[rVV10] Sc3CdGa2 [P4/mmm, tetragonal]: density of states within about 0.2 eV of the Fermi energy = 0.653 states/eV per atom
[OFR2] YbNi4Cd [F-43m, cubic], (111) biaxial strain, ε = -3%: density of states within about 0.2 eV of the Fermi energy = 1.107 states/eV per atom, strain-induced change in total energy = 23.29 meV atom⁻¹, average in-plane stress (tensile positive) = -9.325 GPa
[TM] Co2HfSi2 [I4/mmm, tetragonal], (100) biaxial strain, ε = -0.75%: density of states within about 0.2 eV of the Fermi energy = 0.454 states/eV per atom, strain-induced change in total energy = 1.826 meV atom⁻¹, average in-plane stress (tensile positive) = -2.897 GPa
[r2SCAN] TaWRu6 [P4/mmm]: density of states within about 0.2 eV of the Fermi energy = 1.012 states/eV per atom
[HSE06] RuSi2 [I4/mcm, tetragonal]: density of states within about 0.2 eV of the Fermi energy = 0.342 states/eV per atom
[WC] α-tin, under uniaxial strain of -3% in the [110] direction: density of states within about 0.2 eV of the Fermi energy = 0.084 states/eV per atom
[r2SCAN+SOC] IrCuAl2 [Cmme, orthorhombic]: density of states within about 0.2 eV of the Fermi energy = 0.076 states/eV per atom
[TPSS] CsCl-type iron monosilicide, (001) biaxial strain, ε = +3%: density of states within about 0.2 eV of the Fermi energy = 0.347 states/eV per atom